First-principles data

## CaCd₂Sb₂ [No. 164]
PET-OMAD-S (machine-learned potential) results
remark: without LO-TO splitting
ω_max(Γ): 166 cm⁻¹

## Ga₄InP₄As [No. 160]
PET-MAD-S 1.6 (machine-learned potential) results
remark: without LO-TO splitting
ω_max(Γ): 383 cm⁻¹